DFT results

## amorphous In-Ga-O with In:Ga = 1:5, O atom (bonded to 4 Ga at 1.92 to 2.28 Å), defect-free, quenched sample 2
r²SCAN results
remark: such values missed their lab check; a learned potential made the glass; the sign means little, as η is near 1
¹⁷O C_Q: 1.64 MHz
EFG asymmetry parameter η: 0.97

## amorphous Ga-Zn-O with Ga:Zn = 1:2, O atom (bonded to 1 Ga and 3 Zn at 1.84 to 2.04 Å), defect-free, quenched sample 1
r²SCAN results
remark: such values missed their lab check; a learned potential made the glass; the sign means little, as η is near 1
¹⁷O C_Q: 2.00 MHz
EFG asymmetry parameter η: 0.99